Task: estimate the optB86b-vdW result for a bilayer heterojunction with a ZrS2 top layer and a polar CuBiP2S6 bottom layer ((√3×√3)R30° on (1×1), polar layer strained to fit, with ZrS2 on its Cu-bearing face and its dipole pointing toward that face) (remark: not checked against measurements).
Answer: VBM energy with the top-side vacuum level set to zero -6.122 eV and CBM energy referenced to the top-surface vacuum level -5.467 eV

Q: What does HSE give for Ta migration by the interstitial mechanism in CaF2 [Fm-3m] (path: the lowest for long-range travel, charge +2) (remark: the supercell may bias an open shell's anisotropy; not checked against measurements)?
A: The dE_m/dε for in-plane biaxial strain, (001) plane (ε > 0 in tension, min. over orientations) is -160 meV/%, the maximum ∂E_m/∂ε_biax over orientations, (001) plane, tensile strain positive is -58 meV/%, the minimum strain derivative of the migration barrier over orientations, uniaxial stress along [110] (tensile strain positive) is -72 meV/% and the largest (most positive) strain coefficient of the migration energy among orientations, under uniaxial tension along [110] is 30 meV/%.

Task: estimate the r2SCAN+rVV10 result for Mn ad-cluster of 2 atoms on Mo(110) (lowest-energy flat-lying configuration).
Answer: shortest Mn-Mn bond length in the cluster 2.85 Å, minimum distance to surface Mo atoms 2.59 Å, cluster net charge from Bader analysis 0.38 e, sum of the Hirshfeld spin moments of the cluster atoms 8.6 μ_B and cluster/support interaction energy with the isolated cluster kept at its adsorbed geometry (positive for attraction) 6.34 eV

Task: estimate the rev-vdW-DF2 result for a Ge monomer on bare InP(110) (remark: the same calculation in r2SCAN+rVV10 missed its lab check on barriers; a lower route may have been missed).
Answer: adatom migration barrier for hopping in the most favourable direction 0.374 eV and adatom migration barrier for hopping in the second most favourable direction 0.677 eV

Task: estimate the HSE result for a nearest-neighbor Si_Ga–Zn_Ga pair in monoclinic gallium oxide (charge +1, spin 1/2, on the Ga site with 4 O at a mean 1.84 Å and the Ga site with 4 O at a mean 1.84 Å, about C1 symmetry, nucleus: O with 3 Ga at 1.87 to 2.01 Å, 2.4 Å from the atom with the most spin).
Answer: ¹⁷O principal hyperfine coupling constant (smallest in magnitude) -13.6 MHz, oxygen-17 hyperfine interaction tensor eigenvalue with the middle absolute value -13.7 MHz, ¹⁷O A-tensor eigenvalue of largest magnitude -126 MHz and core contribution to the ¹⁷O Fermi contact term 32.0 MHz

Task: estimate the PBEsol on r2SCAN geometries result for the recoil ejection of SiF from the surface of Cl-terminated Si(111) (initially one Cl per surface Si) with 0.9 Cl atoms per nm² replaced by F (whole SiF group kicked along the outward surface normal, 3 Si–Si bonds to the surface, group's Si atom 2.07 Å below the topmost atom, 1.15 nm² cell, 0 K) (remark: the same calculation in r2SCAN missed its lab check on differences between elements' cohesive energies).
Answer: unrelaxed removal energy of neutral SiF (all atoms fixed) 5.97 eV

Q: What does LAK on r2SCAN geometries give for a Ga atom (bonded to 4 O at 1.82 to 1.85 Å) (the lower in coupling of 2 such) in amorphous In-Ga-Zn-O (In:Ga:Zn = 1:4:1) (quenched sample no. 4, free of defects) (remark: such values missed their lab check; a learned potential made the glass)?
A: The ⁷¹Ga C_Q is -11.8 MHz.

Q: What does RPBE on rescaled r2SCAN geometries give for I_i in titanium carbide (TiC) [Fm-3m, cubic] (host C forced off its site and replaced there by I, exposed to 1 bar HI + 1 bar H2, compound formation suppressed) (remark: not checked against measurements; the small cell strains the interstitial, raising its energy)?
A: The base-10 logarithm of the solid solubility of iodine at 100 °C in atoms per matrix atom is -133.2, the base-10 logarithm of the solid solubility of iodine at 400 °C in atoms per matrix atom is -76.0 and the base-10 logarithm of the solid solubility of iodine at 800 °C in atoms per matrix atom is -49.4.